DFT results

compound & symmetry & functional & volume [Å³/atom] \\
\hline
TlBa$_{6}$Lu$_{2}$Ta$_{3}$O$_{18}$ & I4/m, No. 87 & r²SCAN & 14.8 \\
HfNb2Te9 & P21/m & optB86b-vdW & 27.6 \\